Computed values

Within DFT-r2SCAN, YInN2 (space group Cm, monoclinic) (remark: doubtful: it includes the strain energy of another functional's geometry) is found to have an E_form of -0.99 eV/atom.
Pb2SSe (space group Fd-3m) was studied in WC (remark: doubtful: it includes the strain energy of another functional's geometry), where its E_form equals -0.54 eV/atom.
rock-salt TiN (space group Fm-3m) was studied in PW91, where its E_form equals -1.80 eV/atom. As measured, it has a formation enthalpy of -336 kJ/mol (NaCl type, 298 K).
Na2Pb6BiSbO12 (space group R-3) was studied in WC (remark: doubtful: it includes the strain energy of another functional's geometry), where its E_form equals -1.18 eV/atom.
Within DFT-PBE, MoSnO4 (space group Cmmm, orthorhombic) is found to have an E_form of -1.66 eV/atom.
ZrN (space group P63/mmc, hexagonal) was studied in revTPSS (remark: doubtful: it includes the strain energy of another functional's geometry), where its E_form equals -1.82 eV/atom. In the lab, ZrN (Fm-3m) shows a formation enthalpy of -1.89 eV/atom (298 K).
Ti3Nb2C2N3 (space group Imm2) was studied in LAK (remark: doubtful: it includes the strain energy of another functional's geometry), where its E_form equals -1.26 eV/atom.
SiTeH2 (space group P4/mmm, tetragonal) was studied in rev-vdW-DF2, where its E_form equals 0.27 eV/atom.